HSE06 ΔSCF gives a Zr atom (bonded to 6 O at 2.00 to 2.30 Å; 2.5 Å from the defect's centre; 5.0 Å into the amorphous ZrO2 from the interface) at an O vacancy (charge +2; 3.1 Å into the amorphous ZrO2 from the interface) in a stack of a-ZrO2/a-Al2O3 stack (remark: atoms' shifts narrowly missed their lab check; one small model of the interface; includes a wider rearrangement of the stack) a Zr 3d core-level shift relative to the same atom in the defect-free structure of 0.29 eV.

HSE06 on r2SCAN geometries gives a Ga atom (bonded to 4 O at 1.83 to 1.91 Å) (the higher in coupling of 2 such) in amorphous InGaZnO4 cooled from the melt at 270 K/ps (defect-free, melt-quenched sample 7) (remark: such values missed their lab check; a learned potential made the glass) a C_Q(⁷¹Ga) of 20.8 MHz.

rev-vdW-DF2 gives SiI2(a) → SiI(a) + I(a) on Si-terminated C54-TiSi2(111) with 17.6 atoms/nm² of predeposited Si (periodic surface cell of 1.36 square nanometres) (remark: this method missed its lab check on clean surfaces' barriers; the layer has a lower arrangement that the search missed; the surface itself rearranges; the layer rearranges into a lower form than its reference; the search may have missed a lower arrangement of the layer; the clean surface's value is doubtful) a difference in gas-referenced transition-state energy between the covered and clean surfaces (covered − clean) of -0.82 eV.

RPBE//r2SCAN+rVV10 gives a neutral B atom on Ge's site in Cl-covered Ge(110) (1.36 nm² cell) (remark: r2SCAN+rVV10 missed its lab check; includes the strain of a crowded layer) a segregation energy from the sixth atomic layer to the top atomic layer, negative if favourable of -0.54 eV, a segregation energy from the sixth atomic layer to the second atomic layer, negative if favourable of -0.25 eV, a subsurface segregation energy from layer 6 to layer 3, negative if favored of -0.09 eV, a ΔE_seg (L6 → L4), <0 favourable of -0.07 eV and a segregation energy from the sixth atomic layer to the top atomic layer, with that site's Cl gone to the gas as ½ Cl2 (negative if favourable) of 0.65 eV.

HSE06 gives beryllium incorporated on the silicon sublattice (Be(Si)) in sinoite (N2OSi2) (remark: this charge state isn't settled) a shortest Be–O separation, defect charge +1 of 1.53 Å, a distance of the Be atom from the lattice site, charge +1 of 0.03 Å, a shortest Be–O separation, defect charge 0 of 1.53 Å, a distance of the Be atom from the lattice site, charge 0 of 0.09 Å, a shortest Be–O separation, defect charge -1 of 1.56 Å and a distance of the Be atom from the lattice site, charge -1 of 0.10 Å.

r2SCAN+rVV10 gives polar orthorhombic (Pca21) ZrO2 with La on 6.25% of the cation sites and compensating vacancies on 1.56% of the O sites (stress-free, one quasi-random Zr30La2O63 cell) (remark: not checked against measurements) a Hill bulk modulus, BH of 196 GPa and a Hill-averaged shear modulus of 97 GPa.

PBEsol gives monoclinic P21/c Hf0.5Zr0.5O2 with 3.12% cation-site Cd doping and 1.56% of O sites vacant for charge compensation (stress-free, Zr16Hf15CdO63 SQS supercell, one configuration) (remark: not checked against measurements) a ΔE relative to the polar Pca2_1 phase of -53.1 meV per formula unit.

transition-state theory on ωB97M-V//r2SCAN+rVV10 predicts that the reaction N-H* + Ti(NMe2)4 → N-Ti(NMe2)3* + HNMe2 (Ti(NMe2)4 = tetrakis(dimethylamido)titanium) at a full inhibitor layer of acetylacetone (enol) (bound by Hacac + NH2* → C5H7O2* + NH3; 3.4 per nm²), less one molecule per cell, on a-Si3N4 surface bearing 4.3 NH2 groups and 4.3 NH groups per nm² (1.16 nm² supercell, gas pressure 10 Pa) (remark: not checked against measurements; a higher saddle may lie on the way; from a constrained structure, not a true saddle; its edge-sharing tetrahedra may be unusually reactive; one patch of a glass that a learned potential made; the slab has a lower form; with estimated vibrations) has a common logarithm of the net per-site reaction rate in s⁻¹ at 150 °C, competition from other reactions ignored of -26.1, a common logarithm of the net per-site reaction rate in s⁻¹ at 250 °C, competition from other reactions ignored of -21.9 and a common logarithm of the net per-site reaction rate in s⁻¹ at 350 °C, competition from other reactions ignored of -19.0.

RPBE gives fcc Ag Σ3 (55-7)/(-1-13) [1-10] asymmetric tilt grain boundary (remark: not checked against measurements; the work of separation may be too high; may not be converged; may depend on the cell's size) a work of separation of 0.98 J/m2.

PBE0-D3(BJ)//ωB97X-D3(BJ) gives the removal of AsH3 from gaseous NbCl5(AsH3) to leave NbCl5 (remark: not checked against measurements) a BDE at 0 K of 0.47 eV.

r2SCAN gives cleavage fracture on a (10-10) plane decorated with Be_Al substitutional defects in AlN (P63mc, no. 186) (wurtzite (B4), planar density of Be: 1.62 at./nm² (1 per 4 planar primitive cells), electrically neutral cell, cut through the 1.79 Å interlayer gap, termination: Al and N on both sides, Be in the crystal, pre-cleavage) (remark: on a k-mesh that may miss the band edges) a calculated effective band gap counting any in-gap defect levels of 0.98 eV.

r2SCAN gives a boron interstitial defect (B(i)) in AlOs (Pm-3m, no. 221) (lowest-energy site, B coordinated by 2 Al and 4 Os) a d_min(B-Al) of 1.96 Å, a d_min(B-Os) of 2.07 Å and a separation of the boron atom from the closest ideal B-neighboring aluminum lattice site of 1.50 Å.

optB88-vdW//rev-vdW-DF2 gives the reaction H2* + F* → HF* + H* on Al-terminated γ-TiAl(110) (remark: the same calculation in rev-vdW-DF2 missed its lab check; only an estimate, as no saddle converged) an energy barrier measured from the isolated adsorbed reactants of 1.33 eV.

r2SCAN gives an O atom (bonded to 2 In and 2 Zn; 2.41 Å from the defect) at interstitial H (charge -1; as H on metal; nearest metals Zn at 1.7 Å, Zn at 1.7 Å, Zn at 1.8 Å, Zn at 2.8 Å and In at 3.2 Å) in amorphous InZnO_x (In/Zn = 1/2) (remark: not checked against measurements; a learned potential made the glass; it may ionize in a larger cell; usually not the lowest form at this charge; without the cell's charged background, about 0.2 eV higher per unit of positive charge; with the core hole its sign may differ) an initial-state O 1s core-level shift (CLS) from the mean O binding energy in the defect-free film of -0.37 eV and an initial-state contribution to the O 1s binding energy shift, referenced to the same atom with no defect present of -0.35 eV.

transition-state theory on PBEsol with r2SCAN+rVV10's prefactor predicts that a single Co adatom on Mo(110) with Si in a quarter of its top layer (remark: not checked against measurements; functionals disagree on its spin; the added element's arrangement is assumed; the prefactor is assumed, and may be tenfold off) has a rate per path of the adatom exchange mechanism with a surface-layer atom at 25 °C of 60 s⁻¹, a rate per path of the adatom exchange mechanism with a surface-layer atom at 100 °C of 9400 s⁻¹, a rate per path of the adatom exchange mechanism with a surface-layer atom at 250 °C of 3e+06 s⁻¹ and a rate per path of the adatom exchange mechanism with a surface-layer atom at 400 °C of 7.3e+07 s⁻¹.

r2SCAN molecular dynamics gives a lattice As atom given an initial recoil energy in AsGa (F-43m, no. 216) (144-atom simulation box at 0 K, 4 bonded Ga neighbours, knock-on along [1 0.08 0.09] at 55° to the direction towards one of them, Ga atom 4.5 Å forward along the recoil axis and 1.5 Å off it) a highest kinetic energy reached by any atom except the primary knock-on atom after a recoil of 6.91 eV of 1.0 eV, a highest kinetic energy reached by any atom except the primary knock-on atom after a recoil of 8.29 eV of 2.0 eV, a highest kinetic energy reached by any atom except the primary knock-on atom after a recoil of 9.95 eV of 2.1 eV, a highest kinetic energy reached by any atom except the primary knock-on atom after a recoil of 11.9 eV of 2.2 eV, a highest kinetic energy reached by any atom except the primary knock-on atom after a recoil of 13.1 eV of 2.4 eV and a highest kinetic energy reached by any atom except the primary knock-on atom after a recoil of 14.3 eV of 1.0 eV.

r2SCAN+rVV10 on rescaled rev-vdW-DF2 geometries gives C in place of one Si atom in the top plane of the Si-terminated TaSi2(10-12) surface (remark: the same calculation in rev-vdW-DF2 missed its lab check on pure metals) an energy cost of replacing one silicon atom by carbon, relative to gaseous CH4 less 2 H2 and to solid silicon of 3.43 eV and an E_segr from a like site at 4.2 Å depth to this site (negative if exothermic) of -1.07 eV.

ωB97M-V/SMD//B3LYP-D4 predicts that the aqueous cleavage of the P-O bond of [P(O)(OH)2-OP(O)2(OH)]⁻ by water (3 further explicit waters, in pure water, direct path with no adduct) (remark: this method missed its lab check) has a Gibbs energy change ΔG for forming the prereaction complex from the separated reactants at 25 °C of -18.2 kJ mol⁻¹, a Gibbs energy of the transition state relative to the separated reactants (P-O forms and P-O breaks, 25 °C) of 100.2 kJ/mol and a product-complex free energy at 25 °C, referenced to the free reactants of -41.0 kJ mol⁻¹.

PBEsol + harmonic transition-state theory on rescaled RPBE geometries and vibrations gives boron diffusing interstitially in Co (P63/mmc, no. 194) (ferromagnetic, in the slowest direction, along [001]) (remark: the same calculation in RPBE missed its lab check on diffusivities) a log₁₀ D (D in m²/s) at 100 °C of -23.9, a log₁₀ D (D in m²/s) at 400 °C of -16.0, a log₁₀ D (D in m²/s) at 800 °C of -12.3, an apparent activation energy of the diffusion coefficient at 400 °C of 1.31 eV and a log10 of the diffusion pre-exponential factor D0 (m²/s) at 400 °C of -6.2.

CCSD(T)//ωB97X-D3(BJ) predicts that the gas-phase dissociative electron attachment e⁻ + SiMeF2 → SiMeF⁻ + F (remark: not checked against measurements) has a thermochemical onset at 0 K of 4.81 eV.

HSE06 predicts that N on O's site in α-quartz SiO2 (P3221) (in its lowest form at each charge) (remark: not checked against measurements) has a minimum eigenvalue of the elastic dipole tensor P(q = -1), electron chemical potential at the VBM (positive for a defect that expands the host) of -1.2 eV, a median eigenvalue of Pij for q = -1 and EF = Ev (positive = lattice expansion) of 0.2 eV and an elastic dipole tensor, max. principal value (q = -1, EF at VBM, > 0 for expansion) of 3.2 eV.

r2SCAN+rVV10 gives MoO2Cl2 on hydroxylated anatase TiO2(001) with 4.7 terminal OH per nm² (not dissociated, surface concentration 0.78E14 cm-2) (remark: distant slab atoms move, so it may depend on the cell's size; the real surface's reconstruction is left out) a min. d(Cl–Ti), adsorbate Cl to surface Ti of 2.54 Å, a min. d(O–Ti), adsorbate O to surface Ti of 2.19 Å, a min. d(Mo–O), adsorbate Mo to surface O of 1.93 Å, a largest Mo-Cl bond length change, adsorbed minus free molecule of 0.250 Å and a largest Mo-O bond length change, adsorbed minus free molecule of 0.071 Å.

harmonic transition-state theory on rev-vdW-DF2 gives the SiH4* + Cl* -> SiH3* + HCl* step on the Si-terminated CoSi2(111) slab (remark: this method missed its lab check on barriers; only an estimate, as no saddle converged) a common logarithm of the rate constant of the back reaction in s⁻¹ per site, at 300 °C and unit coverages of 8.5.

PBEsol gives polar orthorhombic (Pca2_1) ZrO2, V on 12.5% of cation sites, compensating cation vacancies on 3.12% of cation sites (0 GPa, Zr27V4O64 quasirandom supercell, single configuration, single domain, 1-axis on the long axis, 3-axis on the polarization vector as defined from cubic fluorite) (remark: not checked against measurements; uncertain, as one strain is very soft) a piezoelectric strain coefficient d33 of -2.4 pm/V, a piezoelectric strain coefficient d31 of -4.0 pm/V, a piezoelectric strain coefficient d32 of -3.2 pm/V, a piezoelectric strain coefficient d15 of -5.2 pm/V and a piezoelectric strain coefficient d24 of 14.6 pm/V.

ωB97X-D3(BJ) gives the insertion reaction Al(CH3)2Cl + SiF2 → Al(SiClF2)(CH3)2 in the gas phase an entropy change of the reaction at 298 K and 1 bar of -155.9 J/(mol K) and a ZPE contribution to the enthalpy of reaction of 6.4 kJ mol⁻¹.

r2SCAN-D4//ωB97X-D3(BJ) gives the gas-phase dissociative ionization e⁻ + Ir(hfac)(cod) → Ir(hfac) + cod⁺ + 2 e⁻ (cod: 1,5-cyclooctadiene, hfac: hexafluoroacetylacetonato) (remark: not checked against measurements) a thermochemical onset at 0 K of 13.53 eV.

rev-vdW-DF2//r2SCAN+rVV10 gives the reaction O-H* + MoCl5 → O-MoCl4* + HCl at a full inhibitor layer of aniline (bound by aniline + OH* → C6H6N* + H2O; 2.7 per nm²) on amorphous MoO3 with 4.1 OH per nm² (a model of molybdenum's native oxide) (1.46 nm² cell) (remark: not checked against measurements; a structure isn't fully relaxed; one patch of a glass that a learned potential made) an energy of the adsorbed products relative to the separated reactants of -0.91 eV.

HSE06 predicts that the vacancy–phosphorus complex (V(N)–P(N)) in GaN (charge 0, spin 1/2, about Cs symmetry, nucleus: N with 4 Ga at 1.93 to 1.97 Å, 4.69 Å from the atom with the most spin) has a Np↑ − Np↓ in the atom's PAW sphere of 0.049 electrons.

DD-PBE0 predicts that N on O's site in amorphous In-Ga-Zn oxide (In:Ga:Zn = 1:2:1) (mean over sites) (remark: a learned potential made the glass; not checked against measurements, and a related check on crystals missed; a single hole may be bound too weakly) has a transition level ε(1+/0) measured down from the CBM of 1.51 eV, a transition level ε(0/1-) measured down from the CBM of 1.38 eV, a transition level ε(1+/0) measured from the VBM of 2.29 eV and a transition level ε(0/1-) measured from the VBM of 2.42 eV.

RPBE//r2SCAN+rVV10 predicts that the reaction H* + H* → H2(g) (recombinative desorption) at neighbouring atoms of two dimers in one row (Si-H and Si-H) on H-covered Si(001) 2×1 with one P atom bonded to the first atom as its dimer partner (no H bonded to P, surface unit cell of 2.36 nm²) (remark: r2SCAN+rVV10 missed its lab check on barriers) has an energy barrier of 2.13 eV, a reverse activation barrier measured from the adsorbed final state of 0.01 eV and a maximum uphill energy along the full pathway through desorption, from any state to any later one of 2.13 eV.

r2SCAN+rVV10 predicts that a 4-layer stack of WS2 in AbA BcB CaC BcB stacking (sites lettered from the bottom, anions in capitals) has a vdW gap d_vdW between layers 1 and 2 from the bottom (atomic plane to atomic plane) of 3.130 Å, a vdW gap d_vdW between layers 2 and 3 from the bottom (atomic plane to atomic plane) of 3.122 Å and a vdW gap d_vdW between layers 3 and 4 from the bottom (atomic plane to atomic plane) of 3.130 Å.

r2SCAN+rVV10 predicts that magnesium-doped ZnO, hexagonal BN-like polymorph with planarity enforced, 16.7% cation-site doping (film constrained in plane to the (0001) net of the wurtzite phase, equibiaxial strain 0%, alloy modeled by one Zn40Mg8O48 SQS) has an average Bader charge of Zn of 1.30 e, an average Bader charge of Mg of 1.74 e and an average Bader charge of O of -1.37 e.